Ni7Pt [Fm-3m] by DFT (PBE) => mean density of states in a window of roughly ±0.2 eV centred on E_F 1.622 states/eV per atom, spin polarisation near the Fermi level -78.70 %, largest single-site spin moment (m_max) 0.800 μB
TiAl [P2/m], [001]–[010] shear strain: +4.5% by rev-vdW-DF2 => mean density of states in a window of roughly ±0.2 eV centred on E_F 0.708 states/eV per atom
TiCoNiSi6 [P3m1], under uniaxial strain of +2% in the [1-100] direction by DFT (PBEsol) (remark: doubtful: the average over energy may be far from the value at the Fermi level itself, and can even change the other way) => mean density of states in a window of roughly ±0.2 eV centred on E_F 0.260 states/eV per atom
FeZnB8 [C2/m] by DFT (PBEsol) => mean density of states in a window of roughly ±0.2 eV centred on E_F 0.264 states/eV per atom
LiY2Si2 [P4/mbm] by rSCAN => mean density of states in a window of roughly ±0.2 eV centred on E_F 0.579 states/eV per atom
AuCuSn2 [Pmma], [100]–[001] shear strain: +4.5% by r2SCAN meta-GGA => mean density of states in a window of roughly ±0.2 eV centred on E_F 0.335 states/eV per atom
B2 CoSi, cell parameters taken from CoAl by DFT (PBE) => mean density of states in a window of roughly ±0.2 eV centred on E_F 0.787 states/eV per atom, mean magnitude of the group velocity on the Fermi surface 2.613 10⁵ m/s, spin polarisation near the Fermi level -56.61 %, largest single-site spin moment (m_max) 0.670 μB
SiGa [I-4m2] by DFT (PBE) => mean density of states in a window of roughly ±0.2 eV centred on E_F 0.460 states/eV per atom, mean magnitude of the group velocity on the Fermi surface 11.09 10⁵ m/s
FeCo4 [C2/m], under uniaxial strain of +3% in the [100] direction by WC => mean density of states in a window of roughly ±0.2 eV centred on E_F 1.038 states/eV per atom, spin polarisation near the Fermi level -64.49 %, largest single-site spin moment (m_max) 2.484 μB
SiBC [P-6m2], on the lattice of GaBC by rev-vdW-DF2 => mean density of states in a window of roughly ±0.2 eV centred on E_F 0.255 states/eV per atom, mean magnitude of the group velocity on the Fermi surface 10.81 10⁵ m/s
ReRh [P4/mmm], +2% strain along the [110] axis, no transverse cell relaxation by vdW-DF-C09 => mean density of states in a window of roughly ±0.2 eV centred on E_F 0.975 states/eV per atom, mean magnitude of the group velocity on the Fermi surface 5.000 10⁵ m/s, strain energy E_s 9.851 meV per atom, σ (uniaxial, tension positive) 10.66 GPa
Cr2P [I41/amd] by LAK (remark: doubtful: the average over energy may be far from the value at the Fermi level itself, and can even change the other way) => mean density of states in a window of roughly ±0.2 eV centred on E_F 1.206 states/eV per atom
Fe4Co3Ni [P4/mmm] by RPBE => mean density of states in a window of roughly ±0.2 eV centred on E_F 1.007 states/eV per atom, spin polarisation near the Fermi level -70.14 %, largest single-site spin moment (m_max) 2.788 μB
W3Ta5 [P2/m] by DFT (PBEsol) => mean density of states in a window of roughly ±0.2 eV centred on E_F 0.782 states/eV per atom
Ta [Im-3m] by DFT (PBEsol) => mean density of states in a window of roughly ±0.2 eV centred on E_F 1.305 states/eV per atom, mean magnitude of the group velocity on the Fermi surface 6.147 10⁵ m/s
SrRuO2S [P4/mmm] by DFT (PBE) => mean density of states in a window of roughly ±0.2 eV centred on E_F 0.683 states/eV per atom, spin polarisation near the Fermi level 16.55 %
PbSiGe2 [P3m1], on the lattice of SnSiGe2 by DFT-LDA => mean density of states in a window of roughly ±0.2 eV centred on E_F 0.133 states/eV per atom
corundum V2O3 [R-3c], [0001]–[1-100] shear strain: +1.5% by DFT-LDA (remark: doubtful) => mean density of states in a window of roughly ±0.2 eV centred on E_F 0.414 states/eV per atom, spin polarisation near the Fermi level 6.70 %
Hf2ZrNiSi4 [Pm] by r2SCAN meta-GGA => mean density of states in a window of roughly ±0.2 eV centred on E_F 0.481 states/eV per atom
LaPt3B [P6/mmm] by DFT (PBEsol) => mean density of states in a window of roughly ±0.2 eV centred on E_F 0.471 states/eV per atom
Heusler Co2MnTi [Fm-3m] by DFT (PBE) => mean density of states in a window of roughly ±0.2 eV centred on E_F 0.487 states/eV per atom, mean magnitude of the group velocity on the Fermi surface 2.996 10⁵ m/s, spin polarisation near the Fermi level 59.72 %, largest single-site spin moment (m_max) 3.114 μB
ZrMoN2 [P-3m1] by WC => mean density of states in a window of roughly ±0.2 eV centred on E_F 0.313 states/eV per atom
GaAlCO [P3m1], pressure: 5 GPa by RPBE (remark: doubtful: the average over energy may be far from the value at the Fermi level itself, and can even change the other way) => mean density of states in a window of roughly ±0.2 eV centred on E_F 0.115 states/eV per atom
Nb2Se5 [P2/m] by TPSS => mean density of states in a window of roughly ±0.2 eV centred on E_F 0.626 states/eV per atom